compound	system	method	nuclear quadrupole coupling constant (NQCC) of gallium-69 [MHz]	EFG asymmetry (V<sub>xx</sub> − V<sub>yy</sub>)/V<sub>zz</sub>	∫(ρ↑ − ρ↓) dV over the atom's Voronoi cell [electrons]	PAW-sphere s spin population of the atom [electrons]	local p-channel spin population (PAW-sphere projection) [electrons]	integrated d spin density inside the atomic PAW sphere [electrons]
gallium nitride	complex formed by Mn substituting for Ga and Zn substituting for Ga, charge -1, spin 2, about Cs symmetry, nucleus: Ga with 4 N at 1.93 to 1.95 Å, 3.21 Å from the atom with the most spin, mean of 2 alike	HSE06	-4.54	0.17	0.009	0.003	0.004	0.002